{"compound": "a-InGaZnO4 (low density, 5.24 g/cc)", "system": "Zn atom (bonded to 3 O and 1 H; to 4 O without the defect; 1.78 Å from the defect) at interstitial H (charge -1; as H on metal; nearest metals Zn at 1.7 Å, Zn at 1.8 Å, Zn at 3.5 Å, Ga at 3.6 Å and In at 3.7 Å)", "method": "HSE06 on r2SCAN geometries", "remark": "such values missed their lab check; a learned potential made the glass; usually not the lowest form at this charge; includes a lasting rearrangement of the glass", "⁶⁷Zn quadrupole coupling C_Q (eQV_zz/h) [MHz]": 27.2}